{"compound": "hexagonal zinc oxide (ZnO)", "space_group": "P63mc", "system": "Ca substituting for Zn at an IDB*-type inversion domain boundary on (10-10), charge 0", "method": "r²SCAN", "remark": "not checked against measurements", "E_seg at the site nearest the fault plane, negative for binding [eV]": -0.092}
{"compound": "perovskite SrZrO3", "system": "(001) film at +1% biaxial strain, space group Pnma, pseudocubic axes a ≤ b", "method": "PBEsol on r²SCAN+rVV10 geometries", "remark": "not checked against measurements", "mean Sr Born charge Z* parallel to a [e]": 2.52, "average Born effective charge of Sr along the b axis [e]": 2.52, "⟨Z*cc⟩ of Sr [e]": 2.43, "mean Zr Born charge Z* parallel to a [e]": 5.91, "average Born effective charge of Zr along the b axis [e]": 5.91, "⟨Z*cc⟩ of Zr [e]": 6.00}
{"compound": "AlN(10-10), with one NH2 on each top Al and one H on each top N", "system": "band of the N-H stretch of hydrogen-bonded NH bonded to three Al (one mode per cell) at the reacting site after the step N-H* + SiMe3(NMe2) → N-SiMe3* + HNMe2, 0.9 nm² cell", "method": "rev-vdW-DF2", "remark": "the product may have lower forms", "ω_harm [cm⁻¹]": 3094}
{"compound": "a-InGaZnO4 (6.9 OH/nm²)", "system": "F atom (bonded to W; accepting an H bond from O; one of 4 alike) of intact adsorbed WF6, coverage 0.86 per nm²", "method": "PBEsol ΔSCF on r²SCAN+rVV10 geometries", "remark": "its lab check passed, but had no case like this; one small patch, and a learned potential made the glass; the surface is metastable, as it has a lower form; a bond of the surface opens", "F 1s XPS peak position on a binding-energy scale zeroed at the adsorbate-free surface's vacuum level and calibrated with one measured line [eV]": 689.79}